Simulation summary

compound & space group & system & functional & remark & result \\
\hline
hafnium tantalum silicide Hf$_2$TaSi$_2$ & P4/mbm & (100) slab, 16.9 Å thin film & r²SCAN+rVV10 & - & work function 4.1 eV \\
zirconium niobium carbide Zr$_5$NbC$_6$ & C2/m & neutral carbon vacancy (site 2 of 2), 36-atom supercell, elemental reference states & MS0 & doubtful: it includes the strain energy of another functional's geometry & defect formation energy 0.8 eV \\
K$_2$LaO$_6$At & Fm-3m & - & PET-MAD-S 1.6 (machine-learned potential) & - & shear modulus (Hill average) 45.71 GPa; Young's modulus (Hill average) 118.7 GPa; elastic constant C11 215.1 GPa; elastic constant C12 39.64 GPa; elastic constant C44 28.61 GPa; Poisson's ratio (Hill average) 0.298 \\
Hf2ZrC3 & P-1 & W substituting for Zr, 1 in 4 & vdW-DF2 & - & density of states within about 0.4 eV of the Fermi level 0.193 states/eV per atom \\
ε-FeSi-type nickel monosilicide & - & bismuth at the nickel position, site fraction 1/16 & DFT-HSE06 & doubtful: the average over energy may be far from the value at the Fermi level itself, and can even change the other way & density of states within about 0.4 eV of the Fermi level 0.284 states/eV per atom \\
orthorhombic indium monosulfide & - & beryllium at the sulfur position, site fraction 1/16 & DFT-HSE06 & doubtful: it includes the strain energy of another functional's geometry & substitution energy 3.2 eV \\
Mg-La-Zn compound Mg$_2$LaZn$_3$ & P6/mmm & copper at the magnesium position, site fraction 1/12 & vdW-DF-C09 & - & density of states within about 0.4 eV of the Fermi level 0.459 states/eV per atom \\
yttrium oxide YO$_2$ & C2/m & (010) slab, 5.6 Å thin film & HISS & - & electron affinity 1.1 eV \\
Mn-Pd-Bi compound MnPd$_6$Bi & P4/mmm & neutral palladium vacancy (next to 4 Bi and 8 Pd), 32-atom supercell, elemental reference states & DFT-r2SCAN & - & defect formation energy 0.6 eV \\
lithium iron chloride LiFeCl$_4$ & I-4 & (100) slab, 5.6 Å thin film & DFT-r2SCAN & - & surface energy 0.1 J/m2 \\
AgCuPS$_4$ & I-4 & neutral silver vacancy, 35-atom supercell, elemental reference states & SevenNet-l3i5 (machine-learned potential) & doubtful: it relaxed to a cell whose proportions differ from the given one's by over 8% & defect formation energy 1.0 eV \\
Ca-Pd-Au compound Ca$_2$Pd$_2$Au$_3$ & C2/m & (001) slab, 19.2 Å thin film & DFT-r2SCAN & - & density of states within about 0.2 eV of the Fermi level 0.318 states/eV per atom \\
Rh-Ni-Ga compound Rh$_3$NiGa$_2$ & P-3m1 & (11-20) slab, 6.3 Å thin film & r²SCAN+rVV10 & doubtful & density of states within about 0.2 eV of the Fermi level 0.448 states/eV per atom \\
AgHgSI(010) surface & P2$_1$2$_1$2$_1$ & 7.6 Å thin film & TASK & - & electron affinity 3.2 eV \\
V-W compound V$_4$W$_5$ & I4/mmm & - & r²SCAN+SOC & - & density of states within about 0.4 eV of the Fermi level 0.808 states/eV per atom \\
Zr2ZnPd8Ag & Cm & close pair & DFT-HSE06 & - & density of states within about 0.4 eV of the Fermi level 0.188 states/eV per atom \\